DFT results

crystal  space group  system  functional  result
rhombohedral Ag1 Al2 Co2  R3m  neutral antisite Al on the Ag sublattice (Al_{Ag}), 35-atom host supercell, chemical potentials taken from the elemental phases  r²SCAN  defect formation enthalpy ΔHf -0.86 eV
tetragonal Al5 Ru8 Ti3  I4mm  neutral Ru vacancy (V_{Ru}) (site 4 of 4), 32-atom host supercell, chemical potentials taken from the elemental phases  PET-OMat-S (machine-learned potential)  defect formation enthalpy ΔHf 1.92 eV
monoclinic Mg1 Pb4 Se5  C2/m  -  r²SCAN  directional harmonic mean hole mass ⟨1/mh*⟩⁻¹ 0.194 m_e
Mg2BrI3  Pm  neutral I vacancy (site 1 of 3), 24-atom cell, from the pure elements  MACE-MPA-0+D3(BJ) (machine-learned potential)  defect formation enthalpy ΔHf 2.70 eV